Computed values

DFT (PBEsol) predicts that the band of the C-H stretch of CH bonded to two C and Hf (4 modes per cell) at the reacting site after the step O-H* + Hf(MeCp)2Me(OMe) → O-Hf(MeCp)Me(OMe)* + MeCpH on SiO2(101) (α-cristobalite, 4.9 single silanols/nm²) (1.6 nm² cell) (remark: not checked against measurements; the product may have lower forms) has an IR intensity per cell with the field normal to the surface of 4.4 km/mol.